Relaxed structures from a DFT study of Co on Mg's site in MgZnSe2 (P-4m2)

They can include metastable forms and reference structures, such as a clean host or a free molecule. Learned potentials proposed many of the starting structures, and made any amorphous part.

A periodic cell (CoMg11Se24Zn12, charge +1, atomic moments summing to 3.4 μB), relaxed in r2SCAN+rVV10:
48
Lattice="-4.0806 -8.1612 -5.8158 4.0806 -8.1612 5.8158 -8.1612 4.0806 5.8158" pbc="T T T"
Zn -6.163 -6.149 -2.916
Se -6.157 -4.105 -1.553
Se -2.053 -12.207 -1.529
Se -6.115 -8.169 -1.533
Se -2.049 -8.168 -1.514
Se -2.077 -4.115 -1.546
Mg -4.097 -12.214 0
Mg -4.092 -8.178 0.024
Mg -8.185 -4.095 0.008
Mg -4.121 -4.106 -0.007
Se -0.001 -1.909 1.442
Se -0.014 -14.418 1.457
Se 0.014 -10.212 1.549
Se -8.153 -6.136 1.515
Se -4.077 -6.131 1.531
Se 0.032 -6.102 1.539
Se -8.158 -2.041 1.503
Se -4.085 -2.049 1.499
Se -4.096 -10.211 1.57
Zn -6.145 -10.171 2.922
Zn -2.036 -10.202 2.918
Zn -10.175 -6.09 2.892
Zn -6.113 -6.123 2.91
Zn -2.029 -6.117 2.892
Zn -10.175 -2.079 2.894
Zn -6.121 -2.056 2.893
Zn -2.063 -2.016 2.884
Se -2.019 -4.058 4.245
Se -6.1 -8.154 4.309
Se -1.978 -8.152 4.281
Se 2.179 -8.156 4.349
Se -6.121 -4.082 4.282
Se -6.124 -0.015 4.285
Se -6.27 -12.241 4.357
Mg -8.155 -8.163 5.798
Mg -4.032 -8.154 5.804
Co 4.074 -8.157 5.812
Mg 0.031 -8.144 5.848
Mg -8.148 -4.079 5.821
Mg -4.062 -4.07 5.778
Mg -8.177 0.003 5.78
Mg -4.082 -0.011 5.807
Se -4.078 -6.104 7.329
Se -4.07 -2.05 7.339
Se -0.037 -6.09 7.352
Zn -6.093 -6.154 8.722
Zn -2.079 -6.147 8.736
Zn -6.085 -1.997 8.727

A periodic cell (CoMg11Se24Zn12, charge +3), relaxed in r2SCAN+rVV10 with forces of up to 0.11 eV/Å left:
48
Lattice="-4.0806 -8.1612 -5.8158 4.0806 -8.1612 5.8158 -8.1612 4.0806 5.8158" pbc="T T T"
Co -4.081 -8.164 -5.805
Zn -6.209 -6.176 -2.875
Se -6.146 -4.123 -1.566
Se -2.086 -4.146 -1.552
Se -2.066 -12.176 -1.522
Se -6.079 -8.181 -1.541
Se -2.045 -8.169 -1.498
Mg -4.11 -12.185 0.02
Mg -8.126 -8.189 -0.001
Mg -8.139 -4.106 0.042
Mg -4.123 -4.138 0
Mg -4.082 -8.196 0.063
Se 0.004 -14.51 1.361
Se 0.004 -1.81 1.362
Se -8.118 -6.154 1.522
Se -4.06 -6.144 1.548
Se -4.097 -2.064 1.483
Se -8.136 -2.038 1.498
Se -4.094 -10.221 1.634
Se 0.032 -10.209 1.595
Se 0.056 -6.102 1.575
Zn -6.152 -10.067 2.927
Zn -10.082 -6.056 2.919
Zn -6.077 -6.099 2.93
Zn -2.021 -6.115 2.898
Zn -10.1 -2.116 2.909
Zn -6.111 -2.071 2.909
Zn -2.137 -2.003 2.894
Zn -2.02 -10.189 2.958
Se -1.992 -4.038 4.219
Se -6.072 -8.121 4.35
Se -1.931 -8.133 4.29
Se -6.111 -4.075 4.299
Se -6.098 -0.036 4.313
Se -6.375 -12.241 4.468
Se 2.284 -8.146 4.453
Mg -8.151 -8.118 5.781
Mg -3.983 -8.141 5.815
Mg -8.129 -4.08 5.841
Mg -4.035 -4.058 5.763
Mg -8.175 -0.039 5.756
Mg 0.026 -8.126 5.907
Se -4.057 -6.081 7.349
Se -0.047 -6.06 7.383
Se -4.051 -2.062 7.37
Zn -6.056 -6.222 8.703
Zn -2.089 -6.231 8.735
Zn -6.056 -1.922 8.71

A periodic cell (CoMg11Se24Zn12, charge +3, atomic moments summing to 2 μB), relaxed in r2SCAN+rVV10 with forces of up to 0.12 eV/Å left:
48
Lattice="-4.0806 -8.1612 -5.8158 4.0806 -8.1612 5.8158 -8.1612 4.0806 5.8158" pbc="T T T"
Zn -6.201 -6.163 -2.875
Se -2.099 -4.127 -1.555
Se -2.065 -12.209 -1.524
Se -6.1 -8.18 -1.532
Se -2.058 -8.172 -1.499
Se -6.171 -4.117 -1.547
Mg -4.11 -12.197 0.015
Mg -8.199 -4.1 0.015
Mg -4.138 -4.128 0.004
Mg -4.096 -8.191 0.059
Se -0.011 -1.834 1.439
Se -0.016 -14.498 1.465
Se -8.158 -6.141 1.525
Se -4.075 -6.141 1.549
Se 0.034 -6.085 1.542
Se -8.163 -2.036 1.49
Se -4.095 -2.05 1.479
Se -4.09 -10.22 1.609
Se 0.003 -10.221 1.564
Zn -6.148 -10.098 2.901
Zn -10.133 -6.078 2.928
Zn -6.105 -6.112 2.911
Zn -2.023 -6.109 2.89
Zn -10.124 -2.101 2.919
Zn -6.126 -2.063 2.883
Zn -2.121 -2.009 2.9
Zn -2.029 -10.205 2.95
Se -2.001 -4.047 4.223
Se -6.355 -12.245 4.347
Se 2.258 -8.166 4.34
Se -6.1 -8.142 4.333
Se -1.924 -8.142 4.266
Se -6.136 -4.074 4.27
Se -6.135 -0.016 4.278
Mg -4.056 -4.06 5.742
Mg -8.162 -8.168 5.8
Mg -3.988 -8.15 5.78
Co 4.077 -8.155 5.809
Mg -8.141 -4.081 5.832
Mg -8.194 0.014 5.759
Mg -4.089 -0.004 5.796
Mg 0.062 -8.13 5.868
Se -4.079 -6.09 7.31
Se -4.062 -2.055 7.346
Se -0.032 -6.079 7.355
Zn -6.086 -6.219 8.669
Zn -2.091 -6.202 8.684
Zn -6.08 -1.95 8.687

A periodic cell (CoMg11Se24Zn12, charge +3, atomic moments summing to 3.4 μB), relaxed in r2SCAN+rVV10 with forces of up to 0.10 eV/Å left:
48
Lattice="-4.0806 -8.1612 -5.8158 4.0806 -8.1612 5.8158 -8.1612 4.0806 5.8158" pbc="T T T"
Zn -6.182 -6.161 -2.902
Se -6.16 -4.115 -1.558
Se -2.091 -4.112 -1.559
Se -2.053 -12.201 -1.533
Se -6.122 -8.172 -1.526
Se -2.048 -8.168 -1.504
Mg -4.101 -12.197 -0.015
Mg -4.094 -8.187 0.023
Mg -8.178 -4.111 0.016
Mg -4.126 -4.118 -0.013
Se 0.022 -1.872 1.439
Se -0.025 -14.468 1.453
Se -8.141 -6.157 1.521
Se 0.033 -6.085 1.533
Se -8.168 -2.042 1.495
Se -4.091 -2.045 1.496
Se -4.094 -10.221 1.618
Se 0.009 -10.212 1.56
Se -4.079 -6.142 1.559
Zn -2.019 -10.191 2.943
Zn -6.154 -10.14 2.914
Zn -10.133 -6.079 2.905
Zn -6.116 -6.128 2.912
Zn -2.018 -6.107 2.883
Zn -10.15 -2.091 2.905
Zn -6.134 -2.078 2.873
Zn -2.086 -1.99 2.873
Se -2.007 -4.037 4.217
Se -6.103 -8.163 4.334
Se -1.964 -8.132 4.283
Se -6.124 -4.086 4.277
Se -6.128 -0.029 4.271
Se -6.308 -12.267 4.397
Se 2.209 -8.139 4.367
Mg -8.168 -8.163 5.802
Co 4.063 -8.161 5.812
Mg -4.016 -8.145 5.806
Mg 0.037 -8.128 5.844
Mg -8.143 -4.078 5.824
Mg -4.052 -4.063 5.752
Mg -8.187 0.008 5.753
Mg -4.093 -0.029 5.804
Se -4.075 -6.085 7.331
Se -0.04 -6.071 7.367
Se -4.068 -2.067 7.357
Zn -6.091 -6.174 8.689
Zn -2.079 -6.183 8.707
Zn -6.095 -1.965 8.699

A periodic cell (CoMg11Se24Zn12, charge -1, atomic moments summing to 1.9 μB), relaxed in r2SCAN+rVV10:
48
Lattice="-4.0806 -8.1612 -5.8158 4.0806 -8.1612 5.8158 -8.1612 4.0806 5.8158" pbc="T T T"
Zn -6.049 -6.132 -2.956
Zn -2.093 -10.195 -2.936
Zn -2.084 -6.123 -2.929
Se -2.034 -12.244 -1.535
Se -6.115 -8.161 -1.524
Se -2.038 -8.162 -1.513
Se -6.135 -4.095 -1.529
Se -2.044 -4.073 -1.534
Mg -4.063 -12.252 0.001
Mg 0.006 -12.314 0.011
Mg -8.16 -8.155 -0.002
Mg -4.082 -8.181 0.009
Mg 0.003 -8.162 0.003
Mg -8.213 -4.088 -0.014
Mg -4.087 -4.072 -0.01
Mg -0.002 -4.001 0.008
Se 0.022 -1.911 1.442
Se 0.025 -14.399 1.455
Se -0.007 -10.225 1.505
Se -8.158 -6.121 1.536
Se -4.074 -6.122 1.521
Se 0.005 -6.094 1.5
Se -8.155 -2.049 1.532
Se -4.062 -2.037 1.527
Se -4.096 -10.22 1.552
Zn -2.031 -10.213 2.908
Zn -6.118 -6.131 2.909
Zn -2.021 -6.121 2.895
Zn -6.11 -2.034 2.902
Zn -1.958 -2.021 2.86
Zn -6.141 -10.279 2.972
Se -6.11 -8.169 4.292
Se -2.022 -8.16 4.285
Se 2.05 -8.164 4.274
Se -6.11 -4.083 4.291
Se -2.014 -4.071 4.268
Se -6.12 0.004 4.287
Se -6.243 -12.247 4.404
Mg -4.067 -8.171 5.819
Mg 0.034 -8.149 5.817
Co 3.942 -8.146 5.763
Mg -4.056 -4.078 5.803
Se -4.068 -6.119 7.329
Se -4.071 -2.041 7.333
Se 0 -6.113 7.362
Zn -6.12 -6.105 8.716
Zn -6.114 -2.057 8.725
Zn -2.045 -6.053 8.775

A periodic cell (CoMg11Se24Zn12, charge -3), relaxed in r2SCAN+rVV10:
48
Lattice="-4.0806 -8.1612 -5.8158 4.0806 -8.1612 5.8158 -8.1612 4.0806 5.8158" pbc="T T T"
Zn -2.155 -10.232 -2.955
Zn -5.968 -6.092 -2.983
Zn -2.143 -6.087 -2.948
Se -2.014 -12.281 -1.531
Se -6.102 -8.151 -1.534
Se -2.03 -8.161 -1.543
Se -6.113 -4.053 -1.499
Se -2.033 -4.042 -1.511
Mg -4.036 -12.275 0.003
Mg 0.001 -12.335 0.048
Mg -8.139 -8.169 0.002
Mg -4.063 -8.175 -0.026
Mg -0.013 -8.167 -0.001
Co -12.199 -4.073 0.001
Mg -8.226 -4.071 -0.029
Mg -4.063 -4.042 0.012
Mg -0.008 -3.986 0.052
Se 0.042 -14.472 1.373
Se 0.027 -1.839 1.364
Se -4.07 -10.209 1.518
Se 0.012 -10.209 1.521
Se -8.166 -6.116 1.525
Se -4.082 -6.124 1.523
Se -0.015 -6.116 1.51
Se -8.155 -2.048 1.545
Se -4.053 -2.015 1.554
Zn -1.886 -2.035 2.845
Zn -2.026 -10.202 2.9
Zn -6.138 -6.138 2.911
Zn -2.03 -6.136 2.918
Zn -6.108 -2.012 2.917
Zn -6.121 -10.328 2.976
Zn 2.039 -10.07 3.01
Zn 2.026 -6.257 2.996
Se -6.114 -8.176 4.299
Se -2.017 -8.166 4.316
Se -6.099 -4.082 4.306
Se -2.017 -4.1 4.301
Se -6.122 0.016 4.314
Se -6.279 -12.244 4.451
Se 2.257 -8.16 4.473
Mg -4.077 -8.158 5.845
Mg 0.115 -8.146 5.795
Mg -4.048 -4.095 5.85
Se -4.073 -6.122 7.373
Se 0.041 -6.127 7.362
Se -4.085 -2.049 7.353
Zn -2.006 -6.004 8.792

A periodic cell (CoMg11Se24Zn12, charge -3, atomic moments summing to 1.9 μB), relaxed in r2SCAN+rVV10 with forces of up to 0.12 eV/Å left:
48
Lattice="-4.0806 -8.1612 -5.8158 4.0806 -8.1612 5.8158 -8.1612 4.0806 5.8158" pbc="T T T"
Zn -2.122 -10.2 -2.957
Zn -6.025 -6.12 -2.958
Zn -2.118 -6.117 -2.951
Se -2.039 -12.248 -1.537
Se -6.122 -8.156 -1.508
Se -2.036 -8.161 -1.516
Se -6.107 -4.083 -1.514
Se -2.046 -4.07 -1.53
Mg -0.005 -12.317 0.019
Mg -4.076 -8.174 -0.007
Mg -0.001 -8.162 0.001
Mg -8.179 -4.083 -0.01
Mg -4.07 -4.065 0.003
Mg -0.012 -4.003 0.023
Se 0.011 -14.433 1.405
Se 0.003 -1.881 1.402
Se -4.082 -10.215 1.518
Se -0.002 -10.218 1.504
Se -8.174 -6.122 1.518
Se -4.087 -6.125 1.509
Se -0.006 -6.104 1.503
Se -8.168 -2.045 1.521
Se -4.074 -2.036 1.534
Zn -6.132 -10.282 2.934
Zn -2.035 -10.206 2.904
Zn 2.034 -10.136 2.936
Zn 2.029 -6.186 2.941
Zn -6.134 -6.139 2.909
Zn -2.038 -6.125 2.905
Zn -6.129 -2.027 2.916
Zn -1.949 -2.019 2.857
Se -6.122 -8.184 4.297
Se -2.037 -8.162 4.308
Se -6.114 -4.086 4.301
Se -2.021 -4.073 4.286
Se -6.129 0.014 4.306
Se -6.177 -12.245 4.386
Se 2.083 -8.162 4.379
Mg -4.088 -8.163 5.825
Mg 0.025 -8.153 5.829
Mg -4.064 -4.084 5.811
Mg 0.019 -4.097 5.813
Mg -4.087 -0.002 5.819
Se -4.079 -6.114 7.333
Se -4.092 -2.051 7.33
Se 0.015 -6.112 7.353
Zn -2.035 -6.057 8.757
Co -4.091 -4.079 11.52

A periodic cell (CoMg11Se24Zn12, charge -2, atomic moments summing to 1.3 μB), relaxed in r2SCAN+rVV10 with forces of up to 0.13 eV/Å left:
48
Lattice="-4.0806 -8.1612 -5.8158 4.0806 -8.1612 5.8158 -8.1612 4.0806 5.8158" pbc="T T T"
Zn -2.126 -10.193 -2.959
Zn -6.021 -6.119 -2.961
Zn -2.12 -6.122 -2.957
Se -2.046 -12.245 -1.55
Se -6.117 -8.156 -1.515
Se -2.044 -8.16 -1.523
Se -6.104 -4.082 -1.52
Se -2.054 -4.074 -1.542
Mg -4.059 -12.258 -0.001
Mg -0.015 -12.312 0.01
Mg -8.16 -8.165 0.006
Mg -4.077 -8.178 0
Mg -0.01 -8.164 -0.004
Mg -8.173 -4.082 -0.01
Mg -4.07 -4.064 0.006
Mg -0.022 -4.009 0.013
Se 0.01 -14.43 1.4
Se 0.001 -1.885 1.397
Se -4.083 -10.218 1.533
Se -0.005 -10.219 1.504
Se -8.167 -6.121 1.526
Se -4.086 -6.124 1.522
Se -0.01 -6.106 1.503
Se -8.16 -2.044 1.527
Se -4.076 -2.034 1.544
Zn -6.133 -10.283 2.942
Zn -2.029 -10.208 2.902
Zn 2.034 -10.139 2.933
Zn 2.028 -6.185 2.941
Zn -6.132 -6.136 2.911
Zn -2.031 -6.127 2.906
Zn -6.127 -2.027 2.917
Zn -1.945 -2.017 2.856
Se -6.121 -8.178 4.295
Se -2.033 -8.163 4.301
Se -6.113 -4.086 4.3
Se -2.015 -4.075 4.276
Se -6.128 0.01 4.306
Se -6.187 -12.245 4.396
Se 2.077 -8.163 4.371
Mg -4.082 -8.161 5.826
Mg 0.026 -8.149 5.836
Mg -4.053 -4.084 5.811
Se -4.074 -6.113 7.34
Se -4.088 -2.053 7.338
Se 0.016 -6.11 7.365
Zn -2.033 -6.054 8.76
Co -4.107 -4.08 11.516

A periodic cell (CoMg11Se24Zn12, atomic moments summing to 2.7 μB), relaxed in r2SCAN+rVV10:
48
Lattice="-4.0806 -8.1612 -5.8158 4.0806 -8.1612 5.8158 -8.1612 4.0806 5.8158" pbc="T T T"
Zn -6.109 -6.141 -2.939
Se -2.06 -4.104 -1.552
Se -2.048 -12.218 -1.544
Se -6.122 -8.164 -1.532
Se -2.047 -8.163 -1.517
Se -6.138 -4.101 -1.546
Mg -4.081 -12.232 -0.002
Mg -4.092 -8.175 0.012
Mg -8.185 -4.091 -0.009
Mg -4.098 -4.091 -0.013
Mg -0.013 -4.07 -0.016
Co -0.005 -0.001 0.001
Se -0.007 -14.361 1.446
Se -0.004 -1.959 1.448
Se 0.014 -10.204 1.541
Se -8.154 -6.126 1.52
Se -4.076 -6.125 1.526
Se 0.022 -6.112 1.534
Se -8.16 -2.046 1.513
Se -4.089 -2.047 1.51
Se -4.093 -10.211 1.553
Zn -6.136 -10.215 2.945
Zn -2.034 -10.206 2.909
Zn -10.213 -6.093 2.875
Zn -6.116 -6.125 2.909
Zn -2.028 -6.121 2.899
Zn -10.219 -2.07 2.872
Zn -6.123 -2.047 2.9
Zn -2.034 -2.019 2.868
Se -6.109 -8.158 4.301
Se -2.005 -8.159 4.286
Se -6.119 -4.083 4.287
Se -2.022 -4.062 4.258
Se -6.125 -0.008 4.285
Se -6.217 -12.247 4.358
Se 2.123 -8.156 4.355
Mg -8.162 -8.166 5.808
Mg -4.054 -8.161 5.811
Mg 0.027 -8.147 5.832
Mg -8.157 -4.08 5.82
Mg -4.063 -4.072 5.795
Mg -4.084 -0.006 5.812
Se -4.081 -6.112 7.328
Se -4.068 -2.045 7.342
Se -0.022 -6.102 7.357
Zn -6.099 -6.106 8.743
Zn -2.069 -6.112 8.743
Zn -6.095 -2.048 8.741

A periodic cell (CoMg11Se24Zn12, charge +2, atomic moments summing to 1.2 μB), relaxed in r2SCAN+rVV10 with forces of up to 0.16 eV/Å left:
48
Lattice="-4.0806 -8.1612 -5.8158 4.0806 -8.1612 5.8158 -8.1612 4.0806 5.8158" pbc="T T T"
Zn -6.182 -6.17 -2.884
Se -2.093 -4.113 -1.553
Se -2.059 -12.207 -1.53
Se -6.116 -8.171 -1.511
Se -2.048 -8.166 -1.479
Se -6.182 -4.12 -1.543
Mg -4.102 -12.207 0.007
Mg -8.225 -4.101 0.018
Mg -4.136 -4.118 -0.001
Mg -4.097 -8.191 0.057
Se -0.009 -1.83 1.436
Se -0.011 -14.492 1.452
Se -8.168 -6.137 1.526
Se -4.075 -6.135 1.544
Se 0.039 -6.082 1.537
Se -8.17 -2.041 1.496
Se -4.088 -2.048 1.49
Se -4.093 -10.226 1.604
Se 0.016 -10.234 1.563
Zn -2.027 -10.208 2.946
Zn -6.167 -10.14 2.902
Zn -10.153 -6.063 2.925
Zn -6.112 -6.118 2.912
Zn -2.022 -6.112 2.89
Zn -10.15 -2.099 2.921
Zn -6.128 -2.06 2.888
Zn -2.101 -1.994 2.904
Se -2.004 -4.045 4.228
Se -6.096 -8.158 4.313
Se 2.263 -8.153 4.344
Se -1.927 -8.146 4.276
Se -6.13 -4.078 4.275
Se -6.135 -0.009 4.273
Se -6.356 -12.25 4.356
Mg -4.058 -4.064 5.747
Mg -8.154 -8.186 5.791
Mg -4.001 -8.166 5.778
Co 4.076 -8.159 5.812
Mg -8.136 -4.085 5.838
Mg -8.187 0.029 5.764
Mg -4.098 0.002 5.8
Mg 0.078 -8.136 5.86
Se -4.075 -6.107 7.29
Se -4.069 -2.046 7.317
Se -0.031 -6.084 7.358
Zn -6.066 -6.183 8.684
Zn -2.099 -6.176 8.694
Zn -6.068 -1.962 8.687

A periodic cell (CoMg11Se24Zn12, charge +2, atomic moments summing to 2.7 μB), relaxed in r2SCAN+rVV10:
48
Lattice="-4.0806 -8.1612 -5.8158 4.0806 -8.1612 5.8158 -8.1612 4.0806 5.8158" pbc="T T T"
Zn -6.19 -6.149 -2.898
Se -2.093 -4.109 -1.558
Se -2.055 -12.198 -1.531
Se -6.113 -8.166 -1.531
Se -2.05 -8.162 -1.499
Se -6.166 -4.11 -1.55
Mg -4.103 -12.202 0.003
Mg -4.098 -8.187 0.044
Mg -8.188 -4.111 0.018
Mg -4.13 -4.115 -0.001
Se 0.019 -1.878 1.443
Se -0.031 -14.453 1.46
Se -8.142 -6.152 1.527
Se -4.076 -6.136 1.537
Se 0.031 -6.082 1.534
Se -8.166 -2.049 1.503
Se -4.086 -2.044 1.483
Se -4.097 -10.219 1.595
Se 0.003 -10.209 1.559
Zn -6.153 -10.157 2.921
Zn -2.037 -10.197 2.942
Zn -10.141 -6.074 2.909
Zn -6.104 -6.134 2.915
Zn -2.03 -6.106 2.886
Zn -10.162 -2.09 2.904
Zn -6.122 -2.074 2.884
Zn -2.088 -1.992 2.882
Se -2.005 -4.04 4.223
Se -6.1 -8.166 4.33
Se -1.962 -8.136 4.275
Se 2.205 -8.142 4.347
Se -6.121 -4.09 4.279
Se -6.124 -0.031 4.276
Se -6.295 -12.271 4.367
Mg -8.162 -8.16 5.799
Mg -4.014 -8.161 5.8
Co 4.073 -8.156 5.813
Mg 0.038 -8.132 5.848
Mg -8.14 -4.075 5.824
Mg -4.05 -4.065 5.756
Mg -8.184 0.012 5.753
Mg -4.084 -0.019 5.803
Se -4.075 -6.098 7.32
Se -0.039 -6.083 7.349
Se -4.069 -2.059 7.35
Zn -6.086 -6.167 8.691
Zn -2.076 -6.18 8.71
Zn -6.092 -1.971 8.706

A periodic cell (CoMg11Se24Zn12, charge +2, atomic moments summing to 4.1 μB), relaxed in r2SCAN+rVV10:
48
Lattice="-4.0806 -8.1612 -5.8158 4.0806 -8.1612 5.8158 -8.1612 4.0806 5.8158" pbc="T T T"
Zn -6.167 -6.161 -2.91
Se -6.15 -4.11 -1.559
Se -2.052 -12.207 -1.535
Se -6.119 -8.175 -1.532
Se -2.051 -8.171 -1.518
Se -2.078 -4.117 -1.547
Mg -4.096 -12.207 -0.012
Mg -4.092 -8.18 0.014
Mg -8.168 -4.095 0.015
Mg -4.117 -4.112 -0.013
Se -0.014 -14.429 1.441
Se 0.001 -1.902 1.419
Se -8.155 -6.143 1.512
Se -4.077 -6.139 1.549
Se 0.033 -6.107 1.539
Se -4.087 -2.051 1.507
Se -8.16 -2.033 1.499
Se -4.09 -10.215 1.594
Se 0.018 -10.209 1.554
Zn -2.019 -10.196 2.929
Zn -6.143 -10.148 2.912
Zn -10.169 -6.088 2.89
Zn -6.118 -6.117 2.905
Zn -2.019 -6.117 2.892
Zn -10.166 -2.079 2.894
Zn -6.128 -2.063 2.885
Zn -2.066 -2.013 2.88
Se -2.013 -4.053 4.235
Se -6.106 -8.153 4.319
Se -1.977 -8.146 4.288
Se -6.124 -4.081 4.283
Se -6.128 -0.016 4.285
Se -6.288 -12.245 4.389
Se 2.188 -8.155 4.373
Mg -8.165 -8.155 5.806
Co 4.067 -8.156 5.807
Mg -4.028 -8.142 5.809
Mg -8.153 -4.081 5.823
Mg -4.058 -4.062 5.769
Mg -8.184 -0.007 5.781
Mg -4.083 -0.02 5.808
Mg 0.024 -8.142 5.852
Se -4.08 -6.088 7.327
Se -4.066 -2.056 7.348
Se -0.039 -6.077 7.364
Zn -6.093 -6.166 8.712
Zn -2.088 -6.175 8.711
Zn -6.089 -1.984 8.712

A periodic cell (CoMg23Se48Zn24, charge +1, atomic moments summing to 3.4 μB), relaxed in r2SCAN+rVV10:
96
Lattice="0 8.1612 11.6317 8.1612 -12.2419 0 8.1612 12.2419 0" pbc="T T T"
Mg 8.155 -4.099 0.001
Mg 12.222 -4.086 -0.001
Mg 4.051 0.005 0.015
Mg 8.156 0.007 0.006
Mg 12.263 0.005 0.019
Mg 4.088 4.092 0.003
Mg 8.158 4.108 0.015
Mg 12.23 4.09 0.005
Se 8.143 -10.352 1.464
Se 8.158 -6.161 1.519
Se 4.089 -2.04 1.517
Se 8.162 -2.047 1.521
Se 12.233 -2.041 1.518
Se 4.09 2.046 1.523
Se 12.224 2.047 1.529
Se 8.158 2.055 1.535
Se 4.081 6.124 1.531
Se 12.238 6.125 1.53
Se 8.162 6.172 1.529
Se 8.171 10.352 1.457
Zn 6.119 -6.125 2.901
Zn 10.199 -6.125 2.898
Zn 6.13 -2.039 2.91
Zn 10.191 -2.041 2.913
Zn 2.068 2.011 2.898
Zn 6.128 2.044 2.93
Zn 10.187 2.044 2.932
Zn 14.247 2.014 2.905
Zn 6.12 6.126 2.909
Zn 10.202 6.128 2.911
Zn 6.091 10.229 2.897
Zn 10.229 10.228 2.897
Se 6.117 -4.084 4.284
Se 10.2 -4.088 4.285
Se 2.038 -0.001 4.302
Se 6.117 -0.005 4.298
Se 10.199 -0.006 4.299
Se 14.273 -0.006 4.305
Se 2.018 4.059 4.262
Se 6.112 4.095 4.3
Se 10.205 4.095 4.302
Se 14.287 4.064 4.27
Se 6.134 8.188 4.269
Se 10.191 8.19 4.273
Mg 8.157 -4.08 5.801
Mg 4.087 -0.008 5.836
Mg 8.157 0.005 5.817
Mg 12.223 -0.017 5.841
Mg 4.057 4.089 5.812
Mg 8.156 4.091 5.819
Mg 12.254 4.094 5.821
Mg 16.314 4.073 5.809
Mg 4.084 8.167 5.804
Mg 8.161 8.175 5.817
Mg 12.235 8.174 5.808
Mg 8.156 12.243 5.833
Se 8.157 -6.116 7.338
Se 8.16 -2.048 7.344
Se 4.074 2.047 7.338
Se 8.159 2.042 7.335
Se 12.245 2.044 7.336
Se 8.16 6.134 7.342
Se 8.159 14.289 7.345
Se 4.057 6.135 7.352
Se 12.258 6.146 7.361
Se 4.061 10.176 7.378
Se 8.16 10.203 7.357
Se 12.256 10.19 7.37
Zn 6.142 -2.007 8.738
Zn 10.173 -2.011 8.738
Zn 10.199 2.049 8.707
Zn 6.121 2.053 8.708
Zn 2.019 6.101 8.731
Zn 6.117 6.12 8.72
Zn 10.198 6.123 8.728
Zn 14.299 6.097 8.73
Zn 6.121 10.201 8.743
Zn 10.201 10.203 8.741
Zn 6.119 14.278 8.72
Zn 10.2 14.274 8.72
Se 6.113 0.015 10.114
Se 10.205 0.01 10.114
Se 2.042 4.077 10.111
Se 6.12 4.08 10.1
Se 10.191 4.078 10.099
Se 14.269 4.081 10.114
Se 6.091 8.156 10.117
Se 10.224 8.161 10.12
Se 6.125 12.248 10.111
Se 10.194 12.246 10.113
Se 1.885 8.15 10.184
Se 14.423 8.177 10.178
Mg 8.159 -0.037 11.616
Mg 4.086 4.076 11.629
Co 16.312 8.163 11.63
Mg 8.155 16.361 11.611

A periodic cell (CoMg23Se48Zn24, charge -1, atomic moments summing to 1.9 μB), relaxed in r2SCAN+rVV10:
96
Lattice="0 8.1612 11.6317 8.1612 -12.2419 0 8.1612 12.2419 0" pbc="T T T"
Mg 8.159 -8.248 0.026
Mg 4.065 -4.065 0.005
Mg 8.158 -4.094 0.002
Mg 12.249 -4.065 0.001
Mg 4.005 0.002 0.003
Mg 8.149 0.004 0.002
Mg 12.274 0.003 0.002
Mg 4.062 4.068 0.007
Mg 8.158 4.099 0.005
Mg 12.251 4.071 0.001
Mg 8.158 8.258 0.022
Se 8.163 -10.339 1.444
Se 8.166 10.345 1.448
Se 8.161 -6.146 1.514
Se 4.078 -2.038 1.541
Se 8.164 -2.045 1.521
Se 12.255 -2.036 1.534
Se 4.077 2.042 1.543
Se 12.255 2.042 1.536
Se 8.162 2.051 1.527
Se 4.079 6.124 1.522
Se 12.24 6.122 1.522
Se 8.158 6.154 1.514
Zn 6.124 -6.129 2.906
Zn 10.198 -6.129 2.907
Zn 6.117 -2.039 2.901
Zn 10.213 -2.038 2.897
Zn 1.971 2.029 2.864
Zn 6.114 2.042 2.906
Zn 10.211 2.039 2.902
Zn 14.357 2.029 2.87
Zn 6.122 6.135 2.907
Zn 10.195 6.134 2.905
Zn 6.197 10.223 2.87
Zn 10.135 10.222 2.867
Se 6.12 -4.083 4.288
Se 10.197 -4.08 4.284
Se 2.042 0.005 4.296
Se 6.124 0.001 4.294
Se 10.2 0 4.288
Se 14.272 0.003 4.302
Se 2.04 4.072 4.284
Se 6.115 4.089 4.293
Se 10.192 4.084 4.283
Se 14.287 4.075 4.287
Se 6.12 8.175 4.287
Se 10.194 8.174 4.285
Mg 8.164 -8.153 5.816
Mg 8.158 -4.08 5.824
Mg 4.068 0.006 5.811
Mg 8.164 -0.01 5.82
Mg 12.242 -0.016 5.822
Mg 4.066 4.099 5.824
Mg 8.157 4.085 5.818
Mg 12.243 4.073 5.803
Mg 4.082 8.168 5.817
Mg 8.157 8.166 5.816
Mg 12.232 8.163 5.814
Mg 8.16 12.244 5.81
Se 8.16 -6.123 7.339
Se 8.164 -2.038 7.343
Se 4.081 2.048 7.345
Se 8.16 2.041 7.339
Se 12.241 2.036 7.342
Se 12.239 6.11 7.33
Se 12.235 10.21 7.336
Se 8.158 14.284 7.346
Se 4.064 6.136 7.359
Se 8.155 6.124 7.352
Se 4.062 10.194 7.361
Se 8.152 10.204 7.355
Zn 6.122 -2.069 8.735
Zn 6.122 2.034 8.73
Zn 10.2 2.029 8.729
Zn 6.108 6.129 8.733
Zn 10.207 6.124 8.726
Zn 14.283 6.154 8.733
Zn 6.105 10.191 8.737
Zn 10.202 10.196 8.73
Zn 6.119 14.287 8.733
Zn 10.199 14.296 8.733
Zn 10.183 -2.11 8.79
Zn 2.021 6.192 8.778
Se 6.125 -0.006 10.101
Se 10.191 -0.003 10.105
Se 2.033 4.09 10.104
Se 6.114 4.08 10.11
Se 10.201 4.078 10.107
Se 14.283 4.09 10.099
Se 6.093 8.159 10.132
Se 10.198 8.159 10.121
Se 14.281 8.165 10.112
Se 6.112 12.241 10.114
Se 10.202 12.245 10.11
Se 1.931 8.16 10.205
Co 16.198 8.166 11.554
